When a Zn atom (bonded to 4 O; 3.54 Å from the defect) at interstitial H (charge -1; as H on metal; nearest metals Zn at 1.6 Å, Zn at 1.7 Å, Zn at 2.9 Å, Zn at 3.2 Å and Zn at 3.2 Å) in amorphous In-Zn-O with In:Zn = 1:5 is calculated with r²SCAN (remark: such values missed their lab check; a learned potential made the glass; usually not the lowest form at this charge; includes a lasting rearrangement of the glass; the sign means little, as η is near 1), the ⁶⁷Zn quadrupolar coupling constant C_Q is -11.8 MHz and the η (EFG) is 0.94.